r²SCAN run on Mn5Sn7 (I4mm) finished: magnetisation μ0M = 0.50 T, spin polarization at the Fermi level = -17 %
r²SCAN run on InMn3Pd12 (P4/mmm) finished: magnetisation μ0M = 0.71 T, spin polarization at the Fermi level = -28 %
r²SCAN run on Fe8Hf3In (R3m) finished: magnetisation μ0M = 1.05 T, spin polarization at the Fermi level = -26 %
r²SCAN run on Ba5Pd2Sn (I4/mcm) finished: magnetisation μ0M = 0.016 T, spin polarization at the Fermi level = -14 %
r²SCAN run on CuNi2Sc5 (I4/mcm) finished: magnetisation μ0M = 0.051 T, spin polarization at the Fermi level = 12 %
r²SCAN run on Fe2Pd8Te (C2/m) finished: magnetisation μ0M = 0.58 T, spin polarization at the Fermi level = -36 %
r²SCAN run on Ba3MnN4 (Pbca) finished: magnetisation μ0M = 0.074 T, spin polarization at the Fermi level = 100 %
r²SCAN run on O6OsPb2Tl2 (C2/m) finished: magnetisation μ0M = 0.12 T, spin polarization at the Fermi level = 100 %
r²SCAN+rVV10 run on Br6CdPa (C2/m) finished: magnetisation μ0M = 0.044 T
r²SCAN+U run on NaPbVF6 (P-31c) finished: magnetisation μ0M = 0.17 T
r²SCAN run on Y2NiP (Amm2) finished: magnetisation μ0M = 0.024 T, spin polarization at the Fermi level = 28 %
r²SCAN+U run on Cr2GeNiO6 (R3) finished: magnetisation μ0M = 0.48 T
r²SCAN run on KO7Pu2 (Cmmm) finished: magnetisation μ0M = 0.21 T, spin polarization at the Fermi level = 100 %
r²SCAN run on V4Ru5Cu (P4/mmm) finished: magnetisation μ0M = 0.092 T, spin polarization at the Fermi level = 40 %
r²SCAN run on BBaRh4 (P6/mmm) finished: magnetisation μ0M = 0.11 T, spin polarization at the Fermi level = -1 %
r²SCAN run on CoNiIr2 (C2/m) finished: magnetisation μ0M = 0.85 T, spin polarization at the Fermi level = -17 %
r²SCAN run on As12Fe4Y (Im-3) finished: magnetisation μ0M = 0.040 T, spin polarization at the Fermi level = -96 %
r²SCAN run on CdF6Pa (Fm-3m) finished: magnetisation μ0M = 0.067 T
r²SCAN+U+rVV10 run on Br6CaRbV (P312) finished: magnetisation μ0M = 0.074 T
r²SCAN+U run on Ag2NiNpO6 (R-3) finished: magnetisation μ0M = 0.096 T, spin polarization at the Fermi level = 99 %
r²SCAN+U run on BaCuF8Zn2 (P-1) finished: magnetisation μ0M = 0.067 T
r²SCAN+U run on Cs3F6Mn (I4/mmm) finished: magnetisation μ0M = 0.22 T
r²SCAN+U run on Ac2CeK3O6 (C2/m) finished: magnetisation μ0M = 0.050 T
r²SCAN+rVV10 run on Br2Cl4IrTl2 (C2/m) finished: magnetisation μ0M = 0.050 T, spin polarization at the Fermi level = -98 %
r²SCAN run on CdEuSn (P63mc) finished: magnetisation μ0M = 0.99 T, spin polarization at the Fermi level = 75 %
r²SCAN run on Ni3NpRb2S6 (Fmmm) finished: magnetisation μ0M = 0.12 T
r²SCAN run on CrMn3N (Pmn21) finished: magnetisation μ0M = 0.051 T, spin polarization at the Fermi level = 22 %
r²SCAN run on F6NpRb (R-3) finished: magnetisation μ0M = 0.17 T
r²SCAN run on CoGa2Hf6 (P-62m) finished: magnetisation μ0M = 0.024 T, spin polarization at the Fermi level = -13 %
r²SCAN run on MnNi5Pt6 (Cmmm) finished: magnetisation μ0M = 0.77 T, spin polarization at the Fermi level = -57 %
r²SCAN run on AgIrSc3 (Cmcm) finished: magnetisation μ0M = 0.15 T, spin polarization at the Fermi level = 4 %
r²SCAN run on Ba2CaNbO6 (Fm-3m) finished: magnetisation μ0M = 0.076 T, spin polarization at the Fermi level = -100 %